We ran r²SCAN on a dilute Ni solute in epsilon-Ag3Sn [Pmmn] and found that its nickel heat of solution is 0.46 eV, its ΔH_sol(Ni) at saturation is 0.88 eV, its V(cell with one Ni solute) − V(pristine cell) is -8.1 Å^3 and its binding energy between a vacancy and a solute Ni atom is 0.21 eV.

When Ni at infinite dilution in ZrTi₂C₂ [R3̄m] is calculated with r²SCAN, the nickel heat of solution is -0.13 eV, the ΔH_sol(Ni) at saturation is 0.75 eV and the V(cell with one Ni solute) − V(pristine cell) is 5.5 Å^3.

We ran r²SCAN on Ni at infinite dilution in A15 Nb₃Si and found that its nickel heat of solution is -0.46 eV, its ΔH_sol(Ni) at saturation is 0.25 eV and its V(cell with one Ni solute) − V(pristine cell) is -0.5 Å^3.